DFT results

[mTASK] K₂NaP (F4̄3m): harmonic average of the effective mass of holes over crystal directions = 1.351 m_0
[PBEsol+DMFT] V2Ir3Sn (P4/mmm): largest long-lived d-shell local moment in the paramagnetic state = 0.365 μ_B, maximum short-time (τ = 0) d-shell moment = 1.878 μ_B, quasiparticle mass enhancement = 1.278